Simulation summary

According to DFT (r2SCAN), the (0001) surface of Ba6PtGeBi in P-6 has a surface energy of 0.37 J/m^2.
At the DFT (r2SCAN) level, IrTiSbO6(110) surface in P42nm, no. 102 shows a surface energy of 1.24 J/m^2.
At the r2SCAN+rVV10 level, caesium potassium antimonide(111) surface in Fm-3m, no. 225 (alternative slab cut) (remark: may be polar) shows a surface energy of 0.40 J/m^2.
According to r2SCAN+rVV10, LuGG(100) surface in Ia-3d, no. 230 (remark: may be polar) has a surface energy of 1.97 J/m^2.
According to DFT (r2SCAN), dimolybdenum boride(100) surface in Fddd, no. 70 has a surface energy of 3.18 J/m^2.
At the r2SCAN+rVV10 level, SnHg2(10-11) surface in P-3m1, no. 164 (remark: perhaps lowered by a distortion) shows a surface energy of 0.40 J/m^2.
At the DFT (r2SCAN) level, the (31-1) surface of PbTa2O6 in C2/c shows a surface energy of 0.81 J/m^2.
At the DFT (r2SCAN) level, Ir2B3(20-21) surface in P63/mmc, no. 194 shows a surface energy of 1.88 J/m^2.
According to DFT (r2SCAN), the (100) surface of Ba3Ru4O12 in Im-3m has a surface energy of 0.88 J/m^2.
At the DFT (PBEsol) level, the (130) surface of KIr4O8 in I4/m shows a surface energy of 1.23 J/m^2.
At the DFT (r2SCAN) level, La2BaGeSe2(01-13) surface in P-3m1, no. 164 shows a surface energy of 0.64 J/m^2.
According to DFT (r2SCAN), W2Gd2O9(010) surface in P21/c, no. 14 has a surface energy of 0.93 J/m^2.
At the r2SCAN+D4 level, BiHf(001) surface in P4/nmm, no. 129 shows a surface energy of 0.18 J/m^2.
According to DFT (r2SCAN), the (110) surface of TiSnO3 in I4/m has a surface energy of 0.21 J/m^2.
At the r2SCAN+rVV10 level, ThGd2SrAs4(10-1) surface in P2/c, no. 13 shows a surface energy of 0.82 J/m^2.
According to DFT (r2SCAN), L11 CuPt(01-12) surface has a surface energy of 1.71 J/m^2.